* rhombohedral CdHg4S5 [R3m], (0001) in-plane biaxial strain of -2.4%, no out-of-plane cell relaxation: SevenNet-l3i5 (machine-learned potential) energy relative to the unstrained cell 11.58 meV/atom, mean in-plane stress, positive in tension -3.014 GPa
* tetragonal KScBiTaO6 [P4mm]: PET-OMat-S (machine-learned potential) volume 16.1 Å³/atom